Simulation summary

[DFT-r2SCAN] wurtzite AlN in P63mc, interstitial N, charge -1 (remark: such values missed their lab check, which had only other elements): initial-state Al 2p binding-energy shift from the perfect crystal (one atom 1.7 Å from the defect's centre) = -1.09 eV, initial-state Al 2p binding-energy shift from the perfect crystal (mean over 2 atoms 2.0 Å from the defect's centre, the lower in value of 2 sorts there) = -0.62 eV, initial-state Al 2p binding-energy shift from the perfect crystal (one atom 2.0 Å from the defect's centre, the higher in value of 2 sorts there) = -0.44 eV, initial-state Al 2p binding-energy shift from the perfect crystal (one atom 3.0 Å from the defect's centre) = -0.76 eV, initial-state Al 2p binding-energy shift from the perfect crystal (mean over 2 atoms 3.4 Å from the defect's centre) = -0.28 eV
[DFT-r2SCAN] corundum (alumina), Ga_Al–F_O complex, in the q = +1 charge state (remark: such values missed their lab check, which had only other elements): initial-state Al 2p binding-energy shift from the perfect crystal (one atom 2.2 Å from the defect's centre) = 0.74 eV, initial-state Al 2p binding-energy shift from the perfect crystal (one atom 2.3 Å from the defect's centre) = 0.67 eV, initial-state Al 2p binding-energy shift from the perfect crystal (one atom 2.8 Å from the defect's centre) = 0.70 eV